Simulation summary

Crystal; Symmetry; System; Theory; Remark; Result
TaBiBa2O6; No. 25; +3% uniaxial strain along [001]; PET-MAD-S 1.6 (machine-learned potential); -; "E_strained − E_unstrained 0.980 meV per atom; stress along the uniaxial loading direction (positive for tension) 0.401 GPa"
WMoO6; Pmm2; +2.4% biaxial strain in the (001) plane; PET-OMat-S (machine-learned potential); -; "E_strained − E_unstrained 22.23 meV per atom; half-trace of the in-plane stress tensor (compression negative) 10.32 GPa"
W4SSe7; No. 156; -3% uniaxial strain along [11-20]; MACE-MPA-0+D3(BJ) (machine-learned potential); -; "E_strained − E_unstrained 11.86 meV per atom; stress along the uniaxial loading direction (positive for tension) -6.404 GPa"
Ti3HfO8; No. 65; +1% biaxial strain in the (001) plane; SevenNet-l3i5 (machine-learned potential); -; "E_strained − E_unstrained 2.219 meV per atom; half-trace of the in-plane stress tensor (compression negative) 3.131 GPa"
Zr11VO24; Pmm2; +2% biaxial strain in the (001) plane; CHGNet 0.3.0+D3(BJ) (machine-learned potential); -; "E_strained − E_unstrained 11.33 meV per atom; half-trace of the in-plane stress tensor (compression negative) 7.695 GPa"
SnSi3; P-4m2; +2% biaxial strain in the (110) plane, other dimensions held; GGA-PBEsol; -; "E_strained − E_unstrained 9.562 meV per atom; half-trace of the in-plane stress tensor (compression negative) 3.202 GPa"
TaNbRu2; P4mm; +1.5% biaxial strain in the (110) plane; r²SCAN; doubtful; E_strained − E_unstrained 6.836 meV per atom
Ta3LuO9; No. 11; -2.25% biaxial strain in the (100) plane; PET-OMAD-S (machine-learned potential); -; "E_strained − E_unstrained 10.19 meV per atom; half-trace of the in-plane stress tensor (compression negative) -6.094 GPa"
Cu3Ni2; No. 12; -2.4% biaxial strain in the (001) plane; GGA-PBE; -; "E_strained − E_unstrained 10.50 meV per atom; half-trace of the in-plane stress tensor (compression negative) -6.147 GPa"
Al2PAs; No. 156; +1% biaxial strain in the (0001) plane; GGA-PBE; -; "E_strained − E_unstrained 2.244 meV per atom; half-trace of the in-plane stress tensor (compression negative) 1.645 GPa"
GeSi3; No. 156; +1% biaxial strain in the (10-10) plane; DFT-LDA; -; "E_strained − E_unstrained 2.372 meV per atom; half-trace of the in-plane stress tensor (compression negative) 1.956 GPa"
wurtzite ZnS; P63mc; -3.6% uniaxial strain along [11-20], other dimensions held; Stillinger-Weber (force field); -; "E_strained − E_unstrained 12.89 meV per atom; stress along the uniaxial loading direction (positive for tension) -7.127 GPa"